SCAN+rVV10 predicts that K2BaTa2O7 (I4/mmm, tetragonal) has an electron band mass of 0.45 m₀.
Stillinger-Weber (force field) predicts that Hg2Zn2STe3 (Pm, monoclinic) (at 4 gigapascals) (remark: without LO-TO splitting) has a highest Γ-point phonon frequency of 418 cm-1.
AM05 predicts that TiFeCoGa (F-43m, cubic) has a density of states within about 0.2 eV of the Fermi energy of 0.193 states/eV per atom and a mean carrier speed at the Fermi energy of 2.372 10⁵ m/s.
HISS+SOC gives Cu2ZnGeS3Te (Cm, monoclinic) (applied [001]–[010] shear of +4.5%) a calculated smallest valence-to-conduction band gap at the same k-point of 1.717 eV, an elastic strain energy of 5.123 meV/atom and a shear stress τ of 1.773 GPa.
MACE-MPA-0 (machine-learned potential) gives Sr2Mo4SiGe3C2 (I4mm, tetragonal) a polycrystalline transverse sound velocity of 2.971 km s⁻¹ and a ΘD (elastic) of 382.9 K.
PBEsol gives Sc2Zn (I4/mmm, tetragonal) a ΔEf of -0.22 eV/atom.
r²SCAN predicts that L12 Cu3Al (Pm-3m) has a mass density of 7.467 g/cm^3, an avg. NN distance rNN of 2.577 Å, an a-axis length of 3.644 Å and a shortest distance between copper and a neighbouring atom of 2.577 Å.
PET-OMAD-S (machine-learned potential) predicts that Zn2HgAsI3 (Pm, monoclinic) (remark: without LO-TO splitting) has a highest Γ-point phonon frequency of 256 cm-1.
HSE06 gives Ti3Te (Pm-3m, cubic) (remark: doubtful: it includes the strain energy of another functional's geometry) a ΔE (vs. Pm-3n phase) of 12.30 meV/atom.
vdW-DF-C09 predicts that Mg6NbV2Pb3 (C2/m, monoclinic) has a density of states within about 0.4 eV of the Fermi energy of 0.703 states/eV per atom, a spin polarization near EF of 30.70 % and a maximum atom-resolved spin moment of 2.487 μB.
r²SCAN predicts that wurtzite BP (under biaxial strain of -3% in the (0001) plane, other dimensions fixed) has an avg. NN distance rNN of 1.911 Å, a d_min(B–first shell) of 1.911 Å and a largest B–ligand distance in the first coordination shell of 1.964 Å.
r²SCAN+D3(BJ) predicts that HfSnS2Te2 (P3m1, trigonal) (remark: without LO-TO splitting) has a highest Γ-point phonon frequency of 303 cm-1.
B1WC predicts that HgSc2Se4 (P-42m, tetragonal) has a calculated band-gap energy of 1.94 eV.
HSEsol predicts that NaLi3Te2 (P-4m2, tetragonal) has a calculated smallest valence-to-conduction band gap at the same k-point of 3.241 eV.
PBEsol gives LaTi2InC (P4/mmm, tetragonal) (with the lattice vectors of LaTi2AlC) a lowest optical-branch frequency at the BZ center (negative for an imaginary mode) of -63.02 cm-1.
r²SCAN gives chalcopyrite MgGeAs2 (remark: doubtful) a static dielectric constant of 12.1.
MACE-MPA-0 (machine-learned potential) predicts that InAl3P3Sb (P3m1, trigonal) has a bulk modulus K of 73 GPa.
PET-OMAD-S (machine-learned potential) predicts that Au2HgSnSSe3 (Cm) (remark: without LO-TO splitting) has a highest Γ-point phonon frequency of 306 cm-1.
LDA predicts that Hf2CuH2 (I4/mmm, tetragonal) (with the lattice vectors of Hf2PdH2) has a density of states within about 0.2 eV of the Fermi energy of 0.559 states/eV per atom.
PBEsol predicts that GaSbO4 (F-43m, cubic) (remark: doubtful: two programs disagree under PBEsol; without LO-TO splitting) has a highest Γ-point phonon frequency of 981 cm-1.
HSE06 gives MgCdZn2O4 (I-4m2) (+2% biaxial strain in the (001) plane) a calculated smallest valence-to-conduction band gap at the same k-point of 3.437 eV.
r²SCAN gives MgHg3SSe2Te (Cm, monoclinic) (under biaxial strain of +2.4% in the (100) plane, other dimensions fixed) an avg. NN distance rNN of 2.622 Å, a d_min(Te–first shell) of 2.828 Å and a largest Te–ligand distance in the first coordination shell of 2.849 Å.
PBEsol predicts that TaVW2 (P2/m, monoclinic) has an average volume per atom of 15.4 A^3/atom.
HSE06 gives AuGeTe4 (C2/m, monoclinic) an average volume per atom of 27.0 A^3/atom.